DFT results

r²SCAN+rVV10 with PBEsol's Born charges and ε∞ gives perovskite-phase SrTiO3 with Ca occupying 2 of the Sr sites in 8 formula units (one quasi-random cell, stress-free, space group Pmm2, pseudocubic axes a ≤ b ≤ c, single domain at 0 K and fixed strain) (remark: this method missed its lab check; the perovskite cell's tilts and polarity may come from its cation order; a very soft mode makes the permittivity uncertain along one axis; the cell is polar, so this may be a frozen ferroelectric's response; omits the quantum motion that keeps real SrTiO3 non-polar) a mean static dielectric constant ε0 of 425, a zero-frequency relative permittivity along a of 630, a b-axis static k value of 530 and a c-axis static κ of 120. PBE0-D3(BJ)//ωB97X-D3(BJ) gives the gas-phase dissociative ionization e⁻ + AlH2(nBu) → AlH2⁺ + nBu + 2 e⁻ (remark: not checked against measurements) a thermodynamic energy threshold E_thr at 0 K of 10.39 eV. ωB97M-V//r²SCAN+rVV10 predicts that pyridine adsorbed on α-cristobalite SiO2(101) with 4.9 F per nm² (undissociated, 0.61 molecules/nm²) (remark: not checked against measurements) has an adsorption energy (negative if bound) of -0.62 eV. PBEsol with a finer k-mesh on r²SCAN+rVV10 geometries gives t-BaTiO3(001) (space group P4mm) between Rh-terminated RhAl(001) electrodes in short circuit (BaO-terminated film of 17 cation planes, RhAl electrodes (CsCl structure) coherently strained to the film, sharp interfaces, monodomain) (remark: the same calculation in HSE06 missed its lab check; the electrode is strained by up to 5.7%) an n-type Schottky barrier with polarisation pointing away from the interface of 0.31 eV, an n-type Schottky barrier with polarisation pointing towards the interface of 0.43 eV, a depth of the valence-band maximum below the electrode Fermi level (P away from the interface) of 1.51 eV and a hole SBH at the interface on the head side of the polarization vector of 1.40 eV. HSE06 predicts that zirconium-site gold in monoclinic ZrO2 (space group P2_1/c) (remark: a charge may not be stable) has a free-to-bound emission linewidth at room temperature (hole capture in charge state -2) of 0.74 eV. r²SCAN-D4//rev-vdW-DF2 predicts that solid Bi(OtBu)3 (molecular P63 phase with a 6-formula-unit primitive cell) (remark: the same calculation in rev-vdW-DF2 missed its lab check on differences between like compounds) has an energy of sublimation in the static-lattice approximation of 112.6 kJ mol⁻¹, an enthalpy of sublimation at 298 K of 107.7 kJ mol⁻¹ and a ΔE_disp (D4 part of the static sublimation energy) of 66.7 kJ mol⁻¹. r²SCAN+rVV10 gives a surface Ti atom (bonded to 8 Si, and to I of the adsorbate; level with the adsorbate-free surface's top heavy atom; one of 2 alike) beside intact adsorbed SiH2I2 on clean C54-TiSi2(001) (coverage = 0.64/nm2) (remark: the thin slab distorts; the surface is metastable, as it has a lower form; at best metastable, as a reacted form is lower) a shortest Ti–Si bond length of 2.55 Å, a Ti-Si bond length (max) of 2.88 Å and a Ti(surface)-I(adsorbate) bond distance of 2.91 Å. r²SCAN+rVV10//rev-vdW-DF2 predicts that the reaction Mo((CH3)3CN)2Cl2* + Si* → Mo((CH3)3CN)2Cl* + SiCl* on Mo(110) (remark: the same calculation in rev-vdW-DF2 missed its lab check) has an activation barrier with respect to the separately adsorbed reactants of 1.11 eV. RPBE//rev-vdW-DF2 gives the surface reaction Si3H8* → SiH3SiH2SiH2* + H* on the Si-terminated MnP-type RhSi(011) surface (axes b < a < c) (remark: it probably has a faster way to split; no saddle, as the path falls straight to the products) an E_max(proposed path) − E(gas-phase reactant) of 0.24 eV. optB88-vdW//rev-vdW-DF2 predicts that the reaction Ir(EtCp)(cod)(g) + 9/2 H2(g) → Ir(s) + 15/2 C2H4(g) (cod: 1,5-cyclooctadiene) (remark: this method missed its lab check, putting depositions too far uphill) has a ΔE_elec of reaction of 1.99 eV, a reaction free energy ΔG(T = 200 °C, pi = 1 bar for each gas) of -0.36 eV, a reaction free energy ΔG(T = 300 °C, pi = 1 bar for each gas) of -0.92 eV and a reaction free energy ΔG(T = 400 °C, pi = 1 bar for each gas) of -1.45 eV. r²SCAN predicts that tantalum in an interstitial position in monoclinic HfO2 (space group P2_1/c) (spin magnetic moments of 0 and 1 μB in charge states +1 and 0, respectively) has a mass-weighted atomic displacement between the relaxed +1 and 0 charge states of 5.73 amu^½ Å and a ΔR_max between charge states +1 and 0 of 0.44 Å. transition-state theory on r²SCAN+rVV10 (no better than guessing on published processes) gives the initial uptake of HfI4 after the inhibitor butanal (100 Pa; a full layer wherever it stays) on clean W(110) vs. a-Si3N4, σ(NH2) = 4.3 nm⁻², σ(NH) = 4.3 nm⁻² (p_precursor = 10 Pa) (remark: this method missed its lab check on sticking probabilities; first steps on ideal surfaces, not a film's selectivity; one patch of a glass that a learned potential made; the limits are for a further step that takes 1 s or no time; the slab has a lower form; this approach missed its lab check on selectivity; uptake on Si3N4 may be too high; uptake on W(110) is rough) a lower bound on the uptake rate on W(110) relative to that on Si3N4 at 150 °C, as log10 of -21.4, a lower bound on the uptake rate on W(110) relative to that on Si3N4 at 250 °C, as log10 of -19.5, a lower bound on the uptake rate on W(110) relative to that on Si3N4 at 350 °C, as log10 of -19.2, an upper bound of log_10(r_W(110)/r_Si3N4), r = uptake rate, at 150 °C of -6.1, an upper bound of log_10(r_W(110)/r_Si3N4), r = uptake rate, at 250 °C of -6.1 and an upper bound of log_10(r_W(110)/r_Si3N4), r = uptake rate, at 350 °C of -6.0. HSE06 (relaxed in HSE06) gives N_O in low-density a-InGaZnO4 (5.24 g/cm³) (host O site (original neighbors: Ga 1.83 Å, Zn 1.98 Å, In 2.05 Å), Fermi level: CBM, references: 1/2 N2, 1/2 O2) (remark: a learned potential made the glass; not checked against measurements, and a related check on crystals missed; one site in one model) an energy required to form the defect in charge state +1 of 6.55 eV, an energy required to form the defect in charge state 0 of 4.60 eV and an energy required to form the defect in charge state -1 of 3.61 eV. r²SCAN-D4//PBE0-D3(BJ) predicts that the gas-phase reaction SiH3(OSiMe3) → SiH2 + SiMe3(OH) (remark: not checked against measurements) has a heat of reaction at 298 K (ΔH, negative if exothermic) of 348.4 kJ mol⁻¹. CCSD(T)//ωB97X-D3(BJ) gives the unimolecular gas-phase decomposition of Ir(CO)2(NO) to Ir(CO)(NO) + CO (remark: not checked against measurements; some of this molecule's thresholds have a large triples correction) a dissociation energy at 0 K of 1.42 eV. r²SCAN+rVV10 predicts that the reaction [C2H2N3]H* + Ru(EtCp)2 → [C2H2N3]Ru(EtCp)* + EtCpH (Ru(EtCp)2 = bis(ethylcyclopentadienyl)ruthenium) at a full inhibitor layer of 1,2,4-triazole (bound by triazole → C2H3N3*; 3.8 per nm²), less one molecule per cell, on pristine Ru(0001) (A = 1.57 nm² per cell) (remark: not checked against measurements; the separated products may be too high) has an overall energy change of reaction from isolated reactants to isolated products of 0.38 eV.